First-principles data

Formula, Space group, Case, Method, Remark, Result
hexagonal Hf4AuGeN2, P-6m2, "As_Au, 1 in every 4 substituted", DFT-r2SCAN, -, electronic DOS in a window of about ±0.4 eV centered on the Fermi energy 0.354 states/eV per atom
Hf3Zr3CoAlIn, P-6, -, mBEEF, -, atomic volume 20.0 Å3/atom
triclinic MgZn5Ge3O12, P1, -, rigid-ion Morse (force field), -, isotropic aggregate VS 2.645 km s⁻¹; Debye characteristic temperature from elastic data 375.5 K
hexagonal zirconium cobalt phosphide (Zr2Co12P7), P-6, "Se_P (site 1 of 3), 1 in every 14 substituted", DFT-PBEsol, "doubtful: the average over energy may be far from the value at the Fermi level itself, and can even change the other way", near-EF spin polarization -6.55 %